| Crystal | System | Method | Effective coordination number of F | Mean bond length of F [Å] |
|---|---|---|---|---|
| tetragonal (P42/nmc) ZrO2 with Y on 12.5% of the cation sites and F on 6.25% of the anion sites | stress-free, one quasi-random Zr28Y4O60F4 cell | r2SCAN+rVV10 | 3.0 | 2.248 |
| non-polar orthorhombic (Pbcn) HfO2 with Al on 3.12% of the cation sites and F on 1.56% of the anion sites | stress-free, one quasi-random Hf31AlO63F cell | r2SCAN+rVV10 | 2.8 | 2.204 |